Computed values

Calculations on O₆Os₂Ru (No. 60) with r2SCAN yield a calculated density of 10.36 g/cc, a formation energy ΔEcp relative to the most competing phases of 56 meV per atom, an atomization energy per atom of 5.46 eV atom⁻¹ and a DOS at EF of 0.38 per eV per atom. Calculations on Fe₅Ni₄Si₄Sr (No. 140) with r2SCAN yield a calculated density of 6.48 g/cc, a formation energy ΔEcp relative to the most competing phases of 91 meV per atom, an atomization energy per atom of 4.77 eV atom⁻¹ and a DOS at EF of 0.56 per eV per atom. With r2SCAN, we obtain for Ta24Os5Au3 (C222) a calculated density of 17.69 g/cc, a formation energy ΔEcp relative to the most competing phases of -17 meV per atom, an atomization energy per atom of 7.85 eV atom⁻¹ and a DOS at EF of 0.44 per eV per atom. Calculations on CaO₃Pb (No. 161) with r2SCAN+rVV10 yield a calculated density of 7.00 g/cc, a formation energy ΔEcp relative to the most competing phases of 22 meV per atom and an atomization energy per atom of 4.77 eV atom⁻¹. Calculations on AlO₄P (No. 87) with r2SCAN yield a calculated density of 2.61 g/cc, a formation energy ΔEcp relative to the most competing phases of 318 meV per atom and an atomization energy per atom of 5.60 eV atom⁻¹. Experimentally, AlO4P (rhombohedral) has a density of 2.56 g/cm³ (298 K). With r2SCAN+rVV10, we obtain for CF₄ (No. 121) a calculated density of 2.43 g/cc and an atomization energy per atom of 4.29 eV atom⁻¹. With r2SCAN+U, we obtain for FeMoO₆Y₂ (No. 14) a calculated density of 5.97 g/cc and a formation energy ΔEcp relative to the most competing phases of 2 meV per atom. With r2SCAN, we obtain for Mn₃O₈Re (No. 164) a calculated density of 6.42 g/cc, a formation energy ΔEcp relative to the most competing phases of 62 meV per atom and an atomization energy per atom of 5.23 eV atom⁻¹. With r2SCAN+U, we obtain for Fe₂Mo₂O₉ (No. 36) a calculated density of 3.95 g/cc and a formation energy ΔEcp relative to the most competing phases of 87 meV per atom. Calculations on AlHf₂Mn₃ (No. 194) with PBEsol yield a calculated density of 10.73 g/cc, a formation energy ΔEcp relative to the most competing phases of -23 meV per atom and a DOS at EF of 0.71 per eV per atom. Calculations on B₃Fe (No. 11) with r2SCAN yield a calculated density of 5.08 g/cc, a formation energy ΔEcp relative to the most competing phases of 36 meV per atom, an atomization energy per atom of 5.91 eV atom⁻¹ and a DOS at EF of 0.04 per eV per atom. Calculations on FeScSe3 (C2/m) with r2SCAN+rVV10 yield a calculated density of 4.67 g/cc, a formation energy ΔEcp relative to the most competing phases of 95 meV per atom and an atomization energy per atom of 4.53 eV atom⁻¹.